LDA run on AuGaTe2 in P3m1, (11-20)-oriented surface, thickness t = 8.8 Å finished: mean nearest-neighbour (NN) spacing = 2.611 Å, z_max − z_min of the slab's atomic positions = 7.823 Å, minimum interatomic distance = 2.538 Å
r²SCAN run on Rb2SiF6 in Fm-3m, (110)-oriented surface, thickness t = 12.2 Å finished: mean nearest-neighbour (NN) spacing = 1.968 Å, z_max − z_min of the slab's atomic positions = 11.15 Å, minimum interatomic distance = 1.681 Å
PBEsol run on ordered In0.5Ga0.5As in Pmn21, (100)-oriented surface, thickness t = 6.2 Å finished: mean nearest-neighbour (NN) spacing = 2.494 Å, z_max − z_min of the slab's atomic positions = 4.801 Å, minimum interatomic distance = 2.425 Å
PBE run on Ni2AlSb in Pmm2, (110)-oriented surface, thickness t = 7.2 Å finished: mean nearest-neighbour (NN) spacing = 2.447 Å, z_max − z_min of the slab's atomic positions = 5.215 Å, minimum interatomic distance = 2.359 Å
PBE run on In3P2As in I-4m2, (100)-oriented surface, thickness t = 8.5 Å finished: mean nearest-neighbour (NN) spacing = 2.571 Å, z_max − z_min of the slab's atomic positions = 6.982 Å, minimum interatomic distance = 2.542 Å
r²SCAN run on α-Sr2VO4 in I4/mmm, (001)-oriented surface, thickness t = 18.9 Å finished: mean nearest-neighbour (NN) spacing = 2.110 Å, z_max − z_min of the slab's atomic positions = 16.68 Å, minimum interatomic distance = 1.900 Å
PBEsol run on Ti2SiGe in P-6m2, (11-20) surface, 5.2 Å film finished: mean nearest-neighbour (NN) spacing = 2.512 Å, z_max − z_min of the slab's atomic positions = 3.939 Å, minimum interatomic distance = 2.496 Å
PBEsol run on Ga3PAsSb in Imm2, (010)-oriented surface, thickness t = 6.1 Å finished: mean nearest-neighbour (NN) spacing = 2.435 Å, z_max − z_min of the slab's atomic positions = 4.873 Å, minimum interatomic distance = 2.339 Å
PBEsol run on LiAuF6 in R-3, (10-10)-oriented surface, thickness t = 5.8 Å finished: mean nearest-neighbour (NN) spacing = 1.842 Å, z_max − z_min of the slab's atomic positions = 6.889 Å, minimum interatomic distance = 1.493 Å
PBE run on TaN, (11-20) surface slab, about 10 Å thick, with niobium in place of the outermost tantalum finished: mean nearest-neighbour (NN) spacing = 2.177 Å, distance between the outermost atomic planes = 8.691 Å, distance from a substituted site to the nearest host atom in the film = 2.074 Å
PBE run on Na2TaNbO6 in R-3, (11-20) surface, 5.5 Å film finished: mean nearest-neighbour (NN) spacing = 1.946 Å, z_max − z_min of the slab's atomic positions = 4.763 Å, minimum interatomic distance = 1.784 Å
PBE run on WC-type NbN, (11-20)-oriented surface, thickness t = 10.4 Å finished: mean nearest-neighbour (NN) spacing = 2.171 Å, z_max − z_min of the slab's atomic positions = 8.688 Å, minimum interatomic distance = 2.058 Å
PBEsol run on InAlNSb in P3m1, (11-20) surface, 3.9 Å film finished: mean nearest-neighbour (NN) spacing = 2.065 Å, z_max − z_min of the slab's atomic positions = 3.288 Å, minimum interatomic distance = 1.785 Å
PBE run on columbite TiO2, (001)-oriented surface, thickness t = 9.9 Å finished: mean nearest-neighbour (NN) spacing = 1.835 Å, z_max − z_min of the slab's atomic positions = 9.002 Å, minimum interatomic distance = 1.814 Å
PBEsol run on rock-salt YSe in Fm-3m, (001)-oriented surface, thickness t = 8.5 Å finished: mean nearest-neighbour (NN) spacing = 2.758 Å, z_max − z_min of the slab's atomic positions = 6.105 Å, minimum interatomic distance = 2.653 Å
PBE run on w-BN in P63mc, (10-10) surface, 4.4 Å film finished: mean nearest-neighbour (NN) spacing = 1.424 Å, z_max − z_min of the slab's atomic positions = 4.019 Å, minimum interatomic distance = 1.424 Å
PBEsol run on ZnPt in P213, (001)-oriented surface, thickness t = 4.9 Å finished: mean nearest-neighbour (NN) spacing = 2.512 Å, z_max − z_min of the slab's atomic positions = 3.222 Å, minimum interatomic distance = 2.474 Å
PBEsol run on ordered W0.4Mo0.6 in C2/m, (100)-oriented surface, thickness t = 7.0 Å finished: mean nearest-neighbour (NN) spacing = 2.609 Å, z_max − z_min of the slab's atomic positions = 5.936 Å, minimum interatomic distance = 2.577 Å
PBE run on L10 NiFe, (110)-oriented surface, thickness t = 8.9 Å finished: mean nearest-neighbour (NN) spacing = 2.482 Å, z_max − z_min of the slab's atomic positions = 7.086 Å, minimum interatomic distance = 2.466 Å
PBE run on Mg2AgZn in Fm-3m, (110)-oriented surface, thickness t = 11.7 Å finished: mean nearest-neighbour (NN) spacing = 2.851 Å, z_max − z_min of the slab's atomic positions = 9.584 Å, minimum interatomic distance = 2.820 Å
PBEsol run on Gd2O3, (0001) film, about 12 Å thick, with S for the outermost O finished: mean nearest-neighbour (NN) spacing = 2.438 Å, distance between the outermost atomic planes = 11.62 Å, distance from a substituted site to the nearest host atom in the film = 2.579 Å
PBE run on CoFe in P21/m, (010)-oriented surface, thickness t = 8.0 Å finished: mean nearest-neighbour (NN) spacing = 2.397 Å, z_max − z_min of the slab's atomic positions = 6.015 Å, minimum interatomic distance = 2.373 Å
PBEsol run on CoNi4Al5 in P4/mmm, (110) surface, 4.0 Å film finished: mean nearest-neighbour (NN) spacing = 2.456 Å, z_max − z_min of the slab's atomic positions = 2.226 Å, minimum interatomic distance = 2.450 Å
PBE run on CoPtNi in P2/m, (001)-oriented surface, thickness t = 12.8 Å finished: mean nearest-neighbour (NN) spacing = 2.534 Å, z_max − z_min of the slab's atomic positions = 10.58 Å, minimum interatomic distance = 2.510 Å
PBEsol run on Nb2CN in P-6m2, (11-20) surface, 6.0 Å film finished: mean nearest-neighbour (NN) spacing = 2.103 Å, z_max − z_min of the slab's atomic positions = 4.256 Å, minimum interatomic distance = 2.023 Å
PBEsol run on L12 Fe3Ga, (111)-oriented surface, thickness t = 6.2 Å finished: mean nearest-neighbour (NN) spacing = 2.486 Å, z_max − z_min of the slab's atomic positions = 4.571 Å, minimum interatomic distance = 2.468 Å
PBEsol run on pyrite-type SiP2, (001)-oriented surface, thickness t = 11.4 Å finished: mean nearest-neighbour (NN) spacing = 2.224 Å, z_max − z_min of the slab's atomic positions = 10.10 Å, minimum interatomic distance = 2.163 Å
PBEsol run on ScTaB2 in Pmn21, (100) surface, 6.3 Å film finished: mean nearest-neighbour (NN) spacing = 2.049 Å, z_max − z_min of the slab's atomic positions = 5.089 Å, minimum interatomic distance = 1.731 Å
PBE run on NiGe in Pmmn, (010)-oriented surface, thickness t = 5.0 Å finished: mean nearest-neighbour (NN) spacing = 2.377 Å, z_max − z_min of the slab's atomic positions = 3.286 Å, minimum interatomic distance = 2.342 Å
r²SCAN run on PaSO in F-43m, (110) surface, 10.5 Å film finished: mean nearest-neighbour (NN) spacing = 2.314 Å, z_max − z_min of the slab's atomic positions = 9.807 Å, minimum interatomic distance = 2.106 Å
r²SCAN run on ZrS in P63/mmc, (10-10) surface, 8.7 Å film finished: mean nearest-neighbour (NN) spacing = 2.547 Å, z_max − z_min of the slab's atomic positions = 7.787 Å, minimum interatomic distance = 2.483 Å
PBE run on rock-salt CdTe, (110)-oriented surface, thickness t = 12.9 Å finished: mean nearest-neighbour (NN) spacing = 2.918 Å, z_max − z_min of the slab's atomic positions = 11.20 Å, minimum interatomic distance = 2.877 Å